First-principles data

- reaction Ir(EtCp)(CO)2* + O* → Ir(EtCp)(CO)* + CO2* on Ir(111) precovered with 7.4 O per nm², surface cell area 1.61 nm²: rev-vdW-DF2 dTS(Ir-C), breaking bond 1.93 Å, C–O distance in the transition state, forming bond 1.76 Å, ν_imag of the transition state (magnitude, slab frozen) 377 cm-1, transition-state net Bader charge of the adsorbate -0.18 e, zero-point energy correction to the forward activation energy 0.00 eV